DFT results

We ran MACE-MPA-0 (machine-learned potential) on Bi2In4LiCs [P3m1] and found that its G_Hill is 3.57 GPa, its isotropic Young's modulus in the Voigt–Reuss–Hill (VRH) scheme is 9.93 GPa, its elastic constant C11 is 20.88 GPa, its elastic constant C12 is 16.70 GPa, its elastic constant C13 is 10.70 GPa and its elastic constant C33 is 21.00 GPa.
When B2 HfRu [Pm-3m] is calculated with PET-OMat-S (machine-learned potential), the G_Hill is 98.64 GPa, the isotropic Young's modulus in the Voigt–Reuss–Hill (VRH) scheme is 253.2 GPa, the elastic constant C11 is 384.1 GPa, the elastic constant C12 is 100.1 GPa, the elastic constant C44 is 77.00 GPa and the ν (Hill average) is 0.283.
We ran PBEsol on cadmium metatantalate [P42/mnm] and found that its G_Hill is 74.53 GPa, its isotropic Young's modulus in the Voigt–Reuss–Hill (VRH) scheme is 198.6 GPa, its elastic constant C11 is 247.9 GPa, its elastic constant C12 is 170.4 GPa and its elastic constant C13 is 149.0 GPa.
When Mg5CdS6 [P3m1] is calculated with PBEsol, the G_Hill is 18.02 GPa, the isotropic Young's modulus in the Voigt–Reuss–Hill (VRH) scheme is 49.05 GPa, the elastic constant C11 is 89.44 GPa, the elastic constant C12 is 46.69 GPa and the elastic constant C13 is 40.54 GPa.
We ran PET-OMat-S (machine-learned potential) on In3Au4Sb [Cmmm] and found that its G_Hill is 12.18 GPa, its isotropic Young's modulus in the Voigt–Reuss–Hill (VRH) scheme is 34.48 GPa, its ν (Hill average) is 0.416, its vL (polycrystal) is 2.776 km s⁻¹, its vt (polycrystal) is 1.053 km s⁻¹ and its θD^el is 123.8 K.
When Nb4Ge2BC [P312] is calculated with MACE-MPA-0 (machine-learned potential), the G_Hill is 92.56 GPa, the isotropic Young's modulus in the Voigt–Reuss–Hill (VRH) scheme is 238.6 GPa, the elastic constant C11 is 277.1 GPa, the elastic constant C12 is 104.0 GPa, the elastic constant C13 is 163.1 GPa and the elastic constant C33 is 301.6 GPa.
We ran PET-OMat-S (machine-learned potential) on HfLa3N2 [I4/mmm] and found that its G_Hill is 39.82 GPa, its isotropic Young's modulus in the Voigt–Reuss–Hill (VRH) scheme is 102.7 GPa, its elastic constant C11 is 116.5 GPa, its elastic constant C12 is 55.19 GPa, its elastic constant C13 is 46.69 GPa and its elastic constant C33 is 226.8 GPa.
We ran PET-OMat-S+D3(BJ) (machine-learned potential) on AlYCl6 [C2] and found that its G_Hill is 8.08 GPa, its isotropic Young's modulus in the Voigt–Reuss–Hill (VRH) scheme is 20.85 GPa and its ν (Hill average) is 0.289.
We ran PET-MAD-S 1.6 (machine-learned potential) on Al5CuAg2 [Cmmm] and found that its G_Hill is 30.53 GPa, its isotropic Young's modulus in the Voigt–Reuss–Hill (VRH) scheme is 82.81 GPa, its ν (Hill average) is 0.356, its vL (polycrystal) is 4.969 km s⁻¹, its vt (polycrystal) is 2.348 km s⁻¹ and its θD^el is 315.3 K.
We ran PET-OMat-S (machine-learned potential) on NiCr7 [Im-3m] and found that its G_Hill is 101.0 GPa, its isotropic Young's modulus in the Voigt–Reuss–Hill (VRH) scheme is 262.0 GPa, its elastic constant C11 is 326.3 GPa, its elastic constant C12 is 158.5 GPa, its elastic constant C44 is 114.4 GPa and its ν (Hill average) is 0.296.
When GaInAu2Te4 [I-42m] is calculated with r2SCAN, the G_Hill is 16.95 GPa, the isotropic Young's modulus in the Voigt–Reuss–Hill (VRH) scheme is 45.76 GPa, the elastic constant C11 is 63.77 GPa, the elastic constant C12 is 42.99 GPa, the elastic constant C13 is 44.54 GPa and the elastic constant C33 is 66.18 GPa.
We ran MACE-MPA-0 (machine-learned potential) on Y6NbO12 [R-3] and found that its G_Hill is 63.42 GPa, its isotropic Young's modulus in the Voigt–Reuss–Hill (VRH) scheme is 165.7 GPa, its elastic constant C11 is 226.0 GPa, its elastic constant C12 is 107.2 GPa, its elastic constant C13 is 90.87 GPa and its elastic constant C33 is 251.9 GPa.
We ran r2SCAN on Ag2InGaTe4 [I-42m] and found that its G_Hill is 15.73 GPa, its isotropic Young's modulus in the Voigt–Reuss–Hill (VRH) scheme is 42.20 GPa, its elastic constant C11 is 56.37 GPa, its elastic constant C12 is 38.67 GPa and its elastic constant C13 is 37.60 GPa.
When InHf3C [Cmcm] is calculated with PET-OMat-S (machine-learned potential), the G_Hill is 65.39 GPa, the isotropic Young's modulus in the Voigt–Reuss–Hill (VRH) scheme is 166.4 GPa, the ν (Hill average) is 0.273, the vL (polycrystal) is 4.197 km s⁻¹, the vt (polycrystal) is 2.346 km s⁻¹ and the θD^el is 293.9 K.
When Al2YLaO6 [P4/mmm] is calculated with MACE-MPA-0 (machine-learned potential), the G_Hill is 123.3 GPa, the isotropic Young's modulus in the Voigt–Reuss–Hill (VRH) scheme is 305.3 GPa, the elastic constant C11 is 333.6 GPa, the elastic constant C12 is 126.9 GPa, the elastic constant C13 is 122.1 GPa and the elastic constant C33 is 338.5 GPa.
When cubic perovskite BaSiO3 [Pm-3m] is calculated with GAM, the G_Hill is 104.2 GPa, the isotropic Young's modulus in the Voigt–Reuss–Hill (VRH) scheme is 257.5 GPa, the elastic constant C11 is 214.5 GPa, the elastic constant C12 is 135.8 GPa and the elastic constant C44 is 195.2 GPa.
When MnLaSiN [P4/nmm] is calculated with r2SCAN (remark: doubtful), the G_Hill is 65.62 GPa, the isotropic Young's modulus in the Voigt–Reuss–Hill (VRH) scheme is 164.9 GPa, the elastic constant C11 is 157.8 GPa, the elastic constant C12 is 82.05 GPa, the elastic constant C13 is 75.98 GPa and the elastic constant C33 is 248.8 GPa.
When Hg4S3Se [P-4m2] is calculated with Stillinger-Weber (force field), the G_Hill is 22.64 GPa, the isotropic Young's modulus in the Voigt–Reuss–Hill (VRH) scheme is 60.73 GPa, the elastic constant C11 is 96.92 GPa, the elastic constant C12 is 41.99 GPa, the elastic constant C13 is 52.35 GPa and the elastic constant C33 is 86.13 GPa.
When Ti2V4MoWC4 [Cm] is calculated with MACE-MPA-0 (machine-learned potential), the G_Hill is 87.56 GPa, the isotropic Young's modulus in the Voigt–Reuss–Hill (VRH) scheme is 233.7 GPa, the ν (Hill average) is 0.334, the vL (polycrystal) is 6.922 km s⁻¹, the vt (polycrystal) is 3.453 km s⁻¹ and the θD^el is 506.3 K.
When Ca2Hg3Cu2 [C2/m] is calculated with PET-OMat-S (machine-learned potential), the G_Hill is 18.73 GPa, the isotropic Young's modulus in the Voigt–Reuss–Hill (VRH) scheme is 49.87 GPa, the ν (Hill average) is 0.331, the vL (polycrystal) is 2.925 km s⁻¹, the vt (polycrystal) is 1.469 km s⁻¹ and the θD^el is 174.7 K.
When MnGeCl4 [C2/m] is calculated with r2SCAN+rVV10, the G_Hill is 11.86 GPa, the isotropic Young's modulus in the Voigt–Reuss–Hill (VRH) scheme is 30.31 GPa, the highest spin magnetic moment among all atomic sites is 4.564 μB and the ν (Hill average) is 0.278.
When AgRbC2 [P4/mmm] is calculated with SOGGA11 (remark: doubtful: it relaxed to a cell whose proportions differ from the given one's by over 8%), the G_Hill is 9.41 GPa, the isotropic Young's modulus in the Voigt–Reuss–Hill (VRH) scheme is 24.23 GPa, the elastic constant C11 is 20.26 GPa, the elastic constant C12 is 5.22 GPa and the elastic constant C13 is 1.88 GPa.
We ran SevenNet-0 (machine-learned potential) on GaAuPdBa [R3m] and found that its G_Hill is 17.89 GPa, its isotropic Young's modulus in the Voigt–Reuss–Hill (VRH) scheme is 48.56 GPa, its elastic constant C11 is 89.96 GPa, its elastic constant C12 is 54.56 GPa, its elastic constant C13 is 38.11 GPa and its elastic constant C33 is 75.80 GPa.
When Ga2Ni4FeMn [P4/mmm] is calculated with PBEsol, the G_Hill is 69.52 GPa, the isotropic Young's modulus in the Voigt–Reuss–Hill (VRH) scheme is 185.7 GPa, the elastic constant C11 is 250.1 GPa, the elastic constant C12 is 130.3 GPa, the elastic constant C13 is 176.1 GPa and the elastic constant C33 is 239.9 GPa.